At the DFT (r2SCAN) level, the (112) surface of W2IrAl2 (I4/mmm) shows a surface energy σ of 2.4 J m-2. According to r²SCAN+rVV10, the (310) surface of Ag2SiSeS2 (Cmc21) (remark: perhaps lowered by a distortion) has a surface energy σ of 0.4 J m-2.